First-principles data

Within PBEsol, neutral antisite ruthenium on the copper sublattice (site 2 of 4) in RuNiCu4Al6 (P4mm) (48-atom supercell, referenced to the pure elements) is found to have a defect formation energy of -1.7 eV.
Within r2SCAN, neutral antisite platinum on the titanium sublattice in Ti2Pt3Ni3 (Pmmm) (32-atom supercell, referenced to the pure elements) is found to have a defect formation energy of 2.8 eV.
The neutral sulfur vacancy (3-fold site) in Cs2CaCd2S4 (C2/m) (36-atom supercell, referenced to the pure elements) was studied in PBEsol (remark: doubtful: it relaxed to a cell whose proportions differ from the given one's by over 8%), where its defect formation energy equals 2.4 eV.
The neutral oxygen vacancy (next to 3 Ti) in TiNbO4 (Pmma) (24-atom supercell, referenced to the pure elements) was studied in r2SCAN+D3(BJ)-ATM, where its defect formation energy equals 5.7 eV.
A neutral oxygen interstitial in CaH2O2 (P-3m1) (45-atom supercell, referenced to the pure elements) was studied in LDA (remark: doubtful: it includes the strain energy of another functional's geometry), where its defect formation energy equals 0.4 eV.
The neutral tin vacancy in Sn2Ge3Si3 (Amm2) (32-atom supercell, referenced to the pure elements) was studied in r2SCAN, where its defect formation energy equals 2.2 eV.
The neutral hydrogen vacancy (site 2 of 2) in K3H2GeNO3 (P-1) (40-atom supercell, referenced to the pure elements) was studied in HSE06, where its defect formation energy equals 2.5 eV.
The neutral zirconium vacancy in Hf2Zr3Sb3 (P6_3/mcm) (32-atom supercell, referenced to the pure elements) was studied in r2SCAN, where its defect formation energy equals 1.0 eV.
The neutral tin vacancy (4-fold site) in Au4In3Sn2Sb (P3m1) (30-atom supercell, referenced to the pure elements) was studied in PET-OMAD-S (machine-learned potential), where its defect formation energy equals 1.0 eV.
A neutral W vacancy in NbWSi2C4 (P3m1) (32-atom cell, from the pure elements) was studied in TM (remark: doubtful: it includes the strain energy of another functional's geometry), where its defect formation energy equals 2.3 eV.
The neutral zinc vacancy in Nb4Ru5Zn (P4/mmm) (40-atom supercell, referenced to the pure elements) was studied in BEEF-vdW (remark: doubtful: it includes the strain energy of another functional's geometry), where its defect formation energy equals 1.7 eV.
Within PET-MAD-S 1.6 (machine-learned potential), the neutral silver vacancy in SrAg2Te2 (P-3m1) (45-atom supercell, referenced to the pure elements) is found to have a defect formation energy of 0.2 eV.
A neutral niobium interstitial in Sc2TaNbO8 (P2) (24-atom supercell, referenced to the pure elements) was studied in r2SCAN, where its defect formation energy equals 3.8 eV.
The neutral oxygen vacancy (next to 1 Mg and 3 Sn) in MgCdSn4O6 (Cm) (36-atom supercell, referenced to the pure elements) was studied in rVV10 (remark: doubtful: the cell isn't fully relaxed), where its defect formation energy equals 4.4 eV.
Within PET-OMat-S (machine-learned potential), the neutral tellurium vacancy in Mg2TeO5 (C2/c) (48-atom supercell, referenced to the pure elements) is found to have a defect formation energy of 12.4 eV.
Within SCAN+rVV10, the neutral oxygen vacancy (site 3 of 4) in alpha-NbO2 (48-atom cell, O-rich growth conditions) (remark: doubtful: it includes the strain energy of another functional's geometry) is found to have a defect formation energy of 6.5 eV.